## Pb2BiTaO6 (#53)
MACE-MPA-0 (machine-learned potential) results
bulk modulus: 106 GPa